{"formula": "MgCd3Se2TeS", "sg": "Pm", "xc": "LAK", "remark": "doubtful: it includes the strain energy of another functional's geometry", "mixing enthalpy with respect to Pm MgCd3Se2Te2 and Pm MgCd3Se2S2 [meV per atom]": 7.707}